Hf2TaSSe5, neutral vacant Hf site (VHf) (next to 2 S and 4 Se) in a sheet, 27-atom supercell, elemental reference states by HSE06 hybrid DFT (remark: doubtful: it includes the strain energy of another functional's geometry) → formation enthalpy 5.6 eV